Calculated properties

We ran DFT (r2SCAN) on an extra He atom in amorphous WSi2 (mean over cells, most stable site half filled in equilibrium with ideal He gas) (remark: not checked against measurements; a most stable site has a host atom moved to another place, and a lower one may have been missed; a learned potential made the glass) and found that its log₁₀ P (gas pressure P in bar) at 25 °C is 26.9, its log₁₀ P (gas pressure P in bar) at 100 °C is 22.7 and its log₁₀ P (gas pressure P in bar) at 400 °C is 15.3. We ran PBEsol on rescaled r²SCAN geometries on one sulfur atom introduced into the amorphous MoN structure (mean over cells, most stable site half filled in equilibrium with ideal triplet S2 gas) (remark: not checked against measurements; a most stable site has a host atom moved to another place, and a lower one may have been missed; a cell of the glass isn't fully settled; a learned potential made the glass) and found that its log₁₀ P (gas pressure P in bar) at 25 °C is -46.8, its log₁₀ P (gas pressure P in bar) at 100 °C is -35.4 and its log₁₀ P (gas pressure P in bar) at 400 °C is -15.3. We ran RPBE on rescaled PBEsol geometries on an extra O atom in amorphous VN (begun with parallel moments, mean over cells, most stable site half filled in equilibrium with ideal triplet O2 gas) (remark: not checked against measurements; a most stable site has a host atom moved to another place, and a lower one may have been missed; the glass itself settled at a site, which makes this unsure; the magnetic state may change with the impurity at a site; a learned potential made the glass) and found that its log₁₀ P (gas pressure P in bar) at 25 °C is -82.1, its log₁₀ P (gas pressure P in bar) at 100 °C is -63.7 and its log₁₀ P (gas pressure P in bar) at 400 °C is -31.1. When one argon atom introduced into the amorphous TiSi structure (mean over cells, most stable site half filled in equilibrium with ideal Ar gas) is calculated with PBEsol on rescaled r²SCAN geometries (remark: not checked against measurements; a site's energy may be too low, if the glass itself settled; a most stable site has a host atom moved to another place, and a lower one may have been missed; a learned potential made the glass), the log₁₀ P (gas pressure P in bar) at 25 °C is 80.9, the log₁₀ P (gas pressure P in bar) at 100 °C is 66.0 and the log₁₀ P (gas pressure P in bar) at 400 °C is 39.5. We ran RPBE on rescaled r²SCAN geometries on an extra Br atom in amorphous W2N (mean over cells, most stable site half filled in equilibrium with ideal Br2 gas) (remark: not checked against measurements; the glass itself settled at a site, which makes this unsure; a most stable site has a host atom moved to another place, and a lower one may have been missed; a site's energy may be too low, if the glass itself settled; a learned potential made the glass) and found that its log₁₀ P (gas pressure P in bar) at 25 °C is 58.0, its log₁₀ P (gas pressure P in bar) at 100 °C is 48.2 and its log₁₀ P (gas pressure P in bar) at 400 °C is 30.8.